Computed values

## amorphous 2:1:2 indium-gallium-zinc oxide, O atom (bonded to 1 In, 1 Ga and 2 Zn; 3.73 Å from the defect) (the higher in coupling of 2 such) at an O vacancy (charge +2; the missing O was bonded to 2 In and 1 Zn; nearest metals In at 1.7 Å, In at 2.4 Å, Zn at 2.8 Å, Ga at 3.1 Å and Zn at 3.5 Å)
HSE06 on r2SCAN geometries results
remark: such values missed their lab check; a learned potential made the glass
quadrupole coupling C_Q of ¹⁷O: 2.74 MHz

## freestanding (110)-oriented rutile TiO2 (P42/mnm) film 6 cation layers thick, 2×1 cell, bare, doped with 1 Si for Ti per 38 Å² cell, dopants in the second cation layer
r2SCAN+rVV10 results
remark: not checked against measurements
mean effective coordination number of Si: 5.8
mean bond length of Si: 1.811 Å
mean Bader charge of Si: 3.24 e
mean change in the bond vectors far from the dopants: 0.01 Å

## gaseous GaH(AsH3), name: (arsine)hydridogallium
G0W0@ωB97X-D3(BJ)//ωB97X-D3(BJ) results
binding energy of occupied level 1 (counted from the highest, with levels of like energy grouped): 7.8 eV

## a-W60Si15N25, melt-quenched
DFT-PBEsol results
remark: a learned potential made the glass
shortest distance from Si to the nearest Si: 2.39 Å
shortest distance from Si to the nearest N: 1.79 Å
shortest distance from Si to the nearest W: 2.36 Å
shortest distance from N to the nearest N: 2.38 Å
shortest distance from N to the nearest W: 1.90 Å
shortest distance from W to the nearest W: 2.52 Å

## amorphous InZnO_x (In/Zn = 1/5), O atom (bonded to 2 In and 2 Zn; 2.94 Å from the defect) at interstitial H (charge -1; as a hydroxyl; nearest metals Zn at 2.3 Å, Zn at 2.3 Å, Zn at 2.6 Å, In at 2.6 Å and In at 2.6 Å)
HSE06 on r2SCAN geometries results
remark: such values missed their lab check; a learned potential made the glass; metals trap two of the electrons, and in HSE06 such forms are almost never as stable as charge +1
quadrupole coupling C_Q of ¹⁷O: 3.41 MHz

## F-43m SiGe host with nitrogen incorporated at 0.926% of the germanium lattice positions (2.2×10²⁰ cm⁻³), ordered alloy, periodic array of neutral dopants, at the undoped r2SCAN lattice, site symmetry 3m, no spin-orbit coupling
LAK on r2SCAN geometries results
remark: not checked against measurements; other states lie between the host-like edges
computed change in the band gap on doping (between the host-like band edges): -0.004 eV

## 3C-silicon carbide, Ge atom occupying a C lattice site (Ge_C), neutral
r2SCAN + T-matrix results
remark: not checked against measurements
lowest resonant phonon-scattering frequency (sharp or broad, from the scattering phase shifts): 5.4 THz

## adsorbate-free Ir(111), band of the rock of CH2 bonded to C and Ir (mixed with the rock of CH3 bonded to C; one mode per cell) at the reacting site before the step Et* + H* → C2H6 (earlier: C2H6 dissociates at a bond to H), 1.0 nm² cell
DFT-PBEsol results
remark: such values missed their lab check in r2SCAN+rVV10
harmonic wavenumber: 633 cm-1

## intermetallic Mo3Al in Pm-3n, cubic, Ar interstitial (Ar_i), most stable site, Ar next to 3 Mo and 2 Al, Ar taken from Ar gas
PBEsol on rescaled r2SCAN geometries results
remark: not checked against measurements
solution energy (without zero-point energy): 12.00 eV
solution energy (with zero-point energy from r2SCAN): 12.06 eV

## amorphous In-Ga-Zn oxide (In:Ga:Zn = 10:1:1), O atom (bonded to 3 In; 3.51 Å from the defect) at interstitial H (charge +1; as a hydroxyl; nearest metals Zn at 2.5 Å, In at 2.8 Å, In at 2.9 Å, In at 2.9 Å and In at 3.0 Å)
LAK on r2SCAN geometries results
remark: such values missed their lab check; a learned potential made the glass
quadrupole coupling C_Q of ¹⁷O: 3.23 MHz

## amorphous HfAl2O5, reaction Hf-O + H2 → Hf-H + H-O of one molecule with one Hf-O bond, at one 2.09 Å bond picked for a low transition state, with the attacked Hf bonded to 6 O, and the leaving O to 2 Al and 1 Hf at angles of 99° and 111° to the bond
transition-state theory on r2SCAN+rVV10 results
remark: not checked against measurements; a learned potential made the glass; other bonds change too; includes the molecule's move from another atom, where it may react more easily; rough, as the saddle's unstable mode wasn't resolved; the attacked bond doesn't fully break; no tunnelling or back reaction
log10 of the prefactor in s⁻¹ (including the zero-point term, 25 °C): 12.0
log10 of the prefactor in s⁻¹ (including the zero-point term, 400 °C): 12.1
log10 of the prefactor in s⁻¹ (including the zero-point term, 900 °C): 12.0

## exchange reaction C2H5NO2 + [Ge(C2H4NO2)(OH)4]⁻ ⇌ H2O + [Ge(C2H4NO2)2(OH)3]⁻ in aq. solution, ligand, in any protonation state: glycinate
ωB97M-V/SMD//B3LYP-D4 with no outer waters results
remark: not checked against measurements, and ωB97M-V/SMD's mean absolute error on binding constants is 9.3 log units
log10 of the equilibrium constant at 25 °C: 0.2
standard Gibbs energy of reaction at 25 °C: -0.9 kJ/mol

## amorphous In-Ga oxide (In:Ga = 1:1), O atom (bonded to 2 In and 2 Ga; 3.76 Å from the defect) at interstitial H (charge -1; as a hydroxyl; nearest metals Ga at 2.4 Å, In at 2.7 Å, In at 2.8 Å, Ga at 3.0 Å and Ga at 3.1 Å)
HSE06 on r2SCAN geometries results
remark: such values missed their lab check; a learned potential made the glass; it may ionize in a larger cell; metals trap two of the electrons, and in HSE06 such forms are almost never as stable as charge +1
quadrupole coupling C_Q of ¹⁷O: 2.67 MHz

## amorphous Ga2O3, O atom (bonded to 3 Ga; 3.56 Å from the defect) at interstitial H (charge -1; as a hydroxyl; nearest metals Ga at 2.5 Å, Ga at 2.5 Å, Ga at 2.8 Å, Ga at 2.9 Å and Ga at 3.1 Å)
LAK on r2SCAN geometries results
remark: such values missed their lab check; a learned potential made the glass; metals trap two of the electrons
quadrupole coupling C_Q of ¹⁷O: 5.64 MHz

## amorphous Ga-Zn oxide (Ga:Zn = 1:1), Zn atom (bonded to 5 O; 3.97 Å from the defect) at interstitial H (charge +1; as a hydroxyl; nearest metals Ga at 2.4 Å, Zn at 2.6 Å, Zn at 2.6 Å, Ga at 2.6 Å and Zn at 2.7 Å)
DFT-r2SCAN results
remark: not checked against measurements; a learned potential made the glass; without the cell's charged background, about 0.2 eV higher per unit of positive charge; with the core hole its sign may differ
initial-state Zn 1s binding-energy shift (relative to its element's mean in the defect-free film): 0.23 eV
initial-state Zn 1s binding-energy shift (relative to the same atom without the defect): 0.39 eV

## Pt on Si's site with added H near the interface of SiO2 on Si(001) (model 3), 3.4 Å into the Si from interface 1
DFT-HSE06 results
remark: one site in one model; not checked against measurements
passivation reaction energy (negative if exothermic) exchanging atoms with H2 molecules (Fermi level at mid-gap of Si): -0.03 eV